First-principles data

Calculations on a surface Si atom (bonded to 3 Si, and to Si of the adsorbate; 1.8 Å below the adsorbate-free surface's top heavy atom) beside reacted Si2H6 (split into ClH3Si (with Cl from the slab, with no bond to the surface) and SiH3 (on Si)) on Si(100)-(2×1):Cl with Cl–Si–Si–Cl dimers (θ = 0.85 nm⁻²) with r2SCAN on r2SCAN+rVV10 geometries (remark: other products may be lower) yield a Si Bader charge (ground state) of -0.03 e and a final-state partial charge on Si from Bader analysis, including the charge of the core hole of -1.44 e.
With rev-vdW-DF2, we obtain for CH₃O/IrSi(011), Si-terminated (axes b < a < c) (lateral cell area: 1.57 nm²) (remark: the surface itself rearranges; may be far too high, as forms that rebuild the surface were set aside) a work function at a coverage of 12.7 per nm² of 3.02 eV and a q_Bader per adsorbate (average, 12.7 nm⁻²) of -0.76 e.
Calculations on iPrOH adsorbed on amorphous Al2O3 with 7.2 F per nm² (not dissociated, surface concentration 0.90E14 cm-2) with r2SCAN+rVV10 (remark: not checked against measurements; one small patch, and a learned potential made the glass; the surface is metastable, as it has a lower form) yield an adsorbate binding energy Eb (more negative = stronger binding) of -1.76 eV.
Calculations on an O atom (bonded to 1 Ga and 3 Zn at 1.82 to 2.13 Å) in amorphous indium gallium zinc oxide with an atomic ratio of In:Ga:Zn = 1:1:4 (melt-quench model no. 3, without defects) with DFT-r2SCAN (remark: such values missed their lab check; a learned potential made the glass; the sign means little, as η is near 1) yield a ¹⁷O quadrupole coupling constant (C_Q) of 2.72 MHz and an asymmetry parameter η of the electric field gradient tensor of 0.96.
With harmonic transition-state theory on r2SCAN+rVV10//rev-vdW-DF2, we obtain for the dissociation of adsorbed AlClI into adsorbed AlI and Cl on the Al/Rh-terminated RhAl(110) surface (remark: the same calculation in rev-vdW-DF2 missed its lab check on barriers; a lower path, on which other bonds change too, may exist) a base-10 logarithm of the per-site reverse rate constant in s⁻¹ at 300 °C and unit coverages of 8.4.
Calculations on N_O in amorphous In-Ga oxide (In:Ga = 3:1) (O site with d(O–Ga) = 1.82 Å and d(O–In) = 2.23, 2.24 Å in the defect-free cell) with HISS (remark: a learned potential made the glass; not checked against measurements, and a related check on crystals missed; a single hole may be bound too weakly; one site in one model) yield an effective electron–electron correlation energy U of 0.18 eV.
Calculations on an O atom (bonded to 2 In and 1 Ga at 1.81 to 2.11 Å) (the lower in coupling of 2 such) in amorphous indium gallium zinc oxide with an atomic ratio of In:Ga:Zn = 1:2:1 (melt-quench model no. 2, without defects) with HSE06 on r2SCAN geometries (remark: such values missed their lab check; a learned potential made the glass) yield a ¹⁷O quadrupole coupling constant (C_Q) of 5.29 MHz.
Calculations on a single Mo adatom at a B step (with a triangular microfacet) of Ru(0001) with transition-state theory on RPBE with PBEsol's prefactor (remark: the same calculation in r2SCAN+rVV10 missed its lab check on barriers; the prefactor is assumed, and may be tenfold off) yield a step-edge exchange rate per path for adatom descent at 25 °C of 30000 s⁻¹, a step-edge exchange rate per path for adatom descent at 100 °C of 1.2e+06 s⁻¹, a step-edge exchange rate per path for adatom descent at 250 °C of 8.5e+07 s⁻¹ and a step-edge exchange rate per path for adatom descent at 400 °C of 8.9e+08 s⁻¹.
Calculations on Al(111) with subsurface interstitial H (H areal density 2.0 nm⁻², energetically preferred site in the top 2.15 Å of the solid) with RPBE on rescaled rev-vdW-DF2 geometries (remark: the same calculation in rev-vdW-DF2 missed its lab check on pure metals) yield an absorption energy of H relative to ½ H₂(g) (negative = exothermic) of 0.82 eV and a ΔE vs. H(ads) of 0.47 eV.
With HSE06-D3(BJ)//r2SCAN+rVV10, we obtain for the reaction CH3* + H* → CH4(g) (recombinative desorption) at two neighbouring top atoms (Ga-CH3 and Ga-H) on −1.5% in-plane-strained GaN(0001) surface covered with H apart from the reacting site (H coverage of 3/4 monolayer, surface supercell of 1.02 nm²) (remark: not checked against measurements) an energy of reaction to the separated products of 2.29 eV, a reaction energy to the adsorbed products, before desorption of 2.15 eV and a desorption energy of the gaseous product of 0.13 eV.
Calculations on ZrO₂ (Pca2₁) ((111) film, biaxial strain ε = -3%, uniform switching, oxygen passing through the cation planes via the Pbcm structure) with r2SCAN+rVV10 yield a mean anion–cation relative displacement of 0.638 Å and an effective charge per anion over the polarisation reversal path of -2.02 e.
Calculations on the decomposition of adsorbed Al(CH₃CH(CH₂)CH₃)3Cl to adsorbed Al(CH₃CH(CH₂)CH₃)3 and adsorbed Cl on NiAl(110) terminated by both Al and Ni with harmonic transition-state theory on rev-vdW-DF2 (remark: this method missed its lab check on barriers) yield a log10 of the forward rate coefficient in s⁻¹ at 200 °C of 8.6, a log10 of the forward rate coefficient in s⁻¹ at 300 °C of 9.5, a log10 of the forward rate coefficient in s⁻¹ at 400 °C of 10.1 and a base-10 logarithm of the per-site reverse rate constant in s⁻¹ at 300 °C and unit coverages of 8.2.
With DFT-r2SCAN, we obtain for a Zn atom (bonded to 4 O at 1.92 to 2.13 Å) (the lower in coupling of 2 such) in amorphous indium gallium zinc oxide with an atomic ratio of In:Ga:Zn = 2:1:3 (melt-quench model no. 2, without defects) (remark: such values missed their lab check; a learned potential made the glass; the sign means little, as η is near 1) a ⁶⁷Zn NQCC (C_Q) of -25.5 MHz and an asymmetry parameter η of the electric field gradient tensor of 0.94.
With DFT-HSE06, we obtain for H at an interstitial site in amorphous In-Ga oxide (In:Ga = 2:1 at. ratio) (average for 4 sites where 2 In and 1 Ga surround the hydroxyl oxygen, Fermi energy at the conduction band edge, chemical potential set by ½H₂) (remark: a learned potential made the glass; not checked against measurements) a formation energy in charge state +1 of -0.94 eV.
Calculations on wurtzite GaN with Be on 8.33% of the cation sites and Ti on 8.33% of the cation sites (stress-free, one quasi-random Ga40Be4Ti4N48 cell, single domain) with DFT-HSE06 (remark: the same calculation in r2SCAN+rVV10 missed its lab check) yield a piezoelectric charge coefficient (d33) of 2.7 pm/V, a piezoelectric charge coefficient (d31) of -1.2 pm/V, a piezoelectric charge coefficient (d15) of -2.0 pm/V and a d33,f with in-plane substrate clamping, along c of 2.00 pm/V.
Calculations on 4L-MoSe₂ with an AbA–BcB–CaC–AbA stacking sequence (bottom-up stacking notation, uppercase anions) with DFT (LDA) (remark: not checked against measurements; the LDA lacks long-range dispersion) yield an interlayer adhesion energy per interface of 12.91 meV/Å^2.
Calculations on a missing hafnium atom in hafnium monosilicide (space group Pnma) with PBEsol + dilute-defect thermodynamics (remark: not checked against measurements) yield an effective energy of formation of the defect at low temperature, stoichiometric crystal of 2.29 eV.
Calculations on gaseous SiCl2(AsH3) (name: (arsine)dichlorosilicon) with r2SCAN-D4//ωB97X-D3(BJ) (remark: not checked against measurements) yield a vertical ionisation energy (VIE) of 8.39 eV, a first adiabatic ionization energy of 7.67 eV, an adiabatic electron affinity (optimised anion fragmented but still loosely held together) of 1.32 eV and an E(neutral) − E(anion) at the optimised anion geometry (weakly bound fragments) of 1.70 eV.
With r2SCAN+rVV10, we obtain for the ligand transfer F* + SiCl4 → Cl* + SiFCl3, which hands Cl to a top Ga atom (originally bonded to 3 F and 2 O) on fluorinated β-Ga₂O₃(010), θ(F) = 11.6 nm⁻² (A = 1.37 nm² per surface cell) (remark: this method missed its lab check on barriers; includes a rearrangement after desorption; the surface is metastable, as it has a lower form) an effective barrier including desorption, defined as the largest rise from any state to a later state of 0.41 eV.
Calculations on a pair made of a hydrogen interstitial defect and a hydrogen interstitial defect in A-lanthanum sesquioxide (charge +2, at a 4-fold site of O, C1 but nearly Cs symmetry, local vibrational mode: the 3rd highest of 6, a bend or wag of H across its bond to O) with PBEsol at r2SCAN's lattice yield a harmonic wavenumber of 1180 cm-1.
With r2SCAN + Boltzmann transport with a constant mean free path, we obtain for PdSbTe (space group P213) (r2SCAN structure) (remark: this method missed its lab check; the mean Hall coefficient's sign depends on the scattering that is assumed; the bands' parts of the mean Hall coefficient nearly cancel, so unequal scattering could change even its sign) a normal Hall coefficient at 295 K (low field, negative for n-type conduction) of 0.876 ×10⁻¹⁰ m³/C.
With PBEsol (partly with r2SCAN force constants) + T-matrix and Boltzmann transport, we obtain for boron-site lanthanum in zinc-blende boron monophosphide (neutral charge state, relaxed off-site La, defect density 1e20 cm^-3) (remark: the same calculation in r2SCAN missed its lab check; from a small supercell, whose images affect the defect strongly; the force constants are rough) an average inverse phonon lifetime due to defects at 1.5 THz of 640 ns⁻¹, an average inverse phonon lifetime due to defects at 2 THz of 88 ns⁻¹, an average inverse phonon lifetime due to defects at 3 THz of 270 ns⁻¹, an average inverse phonon lifetime due to defects at 4 THz of 48 ns⁻¹, an average inverse phonon lifetime due to defects at 6 THz of 130 ns⁻¹ and an average inverse phonon lifetime due to defects at 8 THz of 150 ns⁻¹.
Calculations on the reaction triazole → C2H2N3* + H* (by N-H scission; triazole = 1,2,4-triazole) on clean W(110) (slab cell with a surface area of 1.13 nm²) with r2SCAN+rVV10 yield a dTS(N–H) of the bond cleaved in the reaction of 1.35 Å and a lower limit on the imaginary-mode wavenumber at the TS of 1383 cm-1.
With r2SCAN+rVV10, we obtain for a single W adatom on bare θ-TaN(0001), ending in Ta (remark: this method missed its lab check on barriers; the slab's magnetism may be an artefact) a hopping diffusion barrier E_hop along the lowest-barrier direction of 0.381 eV.
With r2SCAN+rVV10, we obtain for a substrate-free HfO₂ film with a thickness of 6 cation layers, cut parallel to the (001) plane of the polar Pca21 crystal (c as the polar axis, O exchanged for F on the negative surface and F⁻ adsorbed on the positive surface, 1 of each per 1×2 cell of area 52 Å²) (remark: not checked against measurements) an average bond distance in metal layer 1 counting from the positively polarised surface of 2.057 Å, an average bond distance in metal layer 2 counting from the positively polarised surface of 2.126 Å, an average bond distance in metal layer 3 counting from the positively polarised surface of 2.118 Å, an average bond distance in metal layer 4 counting from the positively polarised surface of 2.124 Å, an average bond distance in metal layer 5 counting from the positively polarised surface of 2.145 Å and an average bond distance in metal layer 6 counting from the positively polarised surface of 2.056 Å.
With DFT-HSE06, we obtain for a Si dangling bond (backed by two Si and one O) with P in place of the Si near the interface of HfO2/SiO2 on Si(001) (0.6 Å into the silicon from its upper (001) interface with SiO₂ (interface 1)) (remark: one site in one model) a total spin magnetization in charge state +1 of 1 Bohr magnetons, a d_min of the P atom (bond to O, q = +1) of 1.594 Å, a partial charge of the phosphorus atom from intrinsic atomic orbitals, charge state +1 of 0.61 e and a Hirshfeld spin population of the most spin-polarized atom, P, charge state +1 of 0.45 Bohr magnetons.
With DFT-HSE06, we obtain for C on Si's site near the interface of nitrided SiO2 on 4H-SiC(11-20) (4H-SiC region, 3.7 Å from interface no. 2, 4 C in the site's first coordination shell) (remark: one site in one model) a total spin magnetization in charge state +1 of 1 Bohr magnetons, a shortest bond length of the C atom, to C, charge state +1 of 1.509 Å, a partial charge of the carbon atom from intrinsic atomic orbitals, charge state +1 of 0.19 e and a Hirshfeld spin population of the most spin-polarized atom, C, charge state +1 of 0.57 Bohr magnetons.
Calculations on titanium-site copper in anatase (titanium(IV) oxide) with DFT-HSE06 (remark: this method missed its lab check on levels) yield a ZPL energy for electron capture by the -1 charge state of 2.10 eV, a lattice relaxation energy for electron capture by the -1 charge state of 0.97 eV, an average phonon energy for electron capture in charge state -1 of 76 meV, a lower-bound estimate of the Huang–Rhys parameter S for electron trapping in charge state -1 of 12.7, a classical NMP barrier (e⁻ capture, initial charge state -1) of 0.33 eV and a photoluminescence peak energy for radiative recombination of a conduction-band electron with the defect in charge state -1 of 1.13 eV.
With r2SCAN-D4/SMD//B3LYP-D4, we obtain for Si–Si bond cleavage by water in the Si cluster model Si(SiH₃)₂F-SiH₃ in the aqueous phase (neat H₂O, associative path, 3 added explicit H₂O) (remark: this method missed its lab check) a complexation free energy at 25 °C (reactant complex minus separated reactants) of 17.7 kJ mol⁻¹, a ΔG of the adduct intermediate with respect to the separate reactants at 25 °C of 65.5 kJ mol⁻¹, a TS2 free energy relative to the sum of the isolated reactants (Si-Si breaking, transfer of 2 H, T = 25 °C) of 97.1 kJ mol⁻¹ and a G_rel of the product complex (25 °C, reference: infinitely separated reactants) of -67.0 kJ mol⁻¹.
With ωB97X-D3(BJ), we obtain for gaseous SeCl2⁻ (doublet, anion of: selenium dichloride) a Hirshfeld charge on Se of -0.12 e, a Hirshfeld atomic charge of each Cl of -0.44 e, a Hirshfeld spin density on Se of 0.77 and a Hirshfeld spin population per Cl atom of 0.12.
With harmonic transition-state theory on RPBE//rev-vdW-DF2, we obtain for the reaction NH3* → NH2* + H* on Rh(111) precovered with 1.9 acac per nm² (1.57 nm² cell, acac: acetylacetonate) (remark: any barrier to entering the layer is left out) a log10(sr) at 300 °C, with sr the reactive sticking coefficient without blocking by the layer of -10.7.
With transition-state theory on HSE06-D3(BJ)//r2SCAN+rVV10, we obtain for the reaction O-H* + B2H6 → O-BH2* + BH3* + H2 (with further changes of bonds) on amorphous SiO₂ surface with an OH density of 4.1 nm⁻² (lateral cell area 1.45 nm², under 10 Pa of gas) (remark: r2SCAN+rVV10 missed its lab check on sticking probabilities; one patch of a glass that a learned potential made; other bonds change too; the slab has a lower form) an Arrhenius activation energy of the reaction from the adsorbed state at 250 °C of 0.93 eV, a log10 of the first-order rate constant for reaction of the adsorbed species, in s⁻¹, at 250 °C of 2.1, a log kb (base 10, backward reaction, s⁻¹) at 250 °C of 3.5 and a log10 of the reaction probability at 250 °C of -9.2.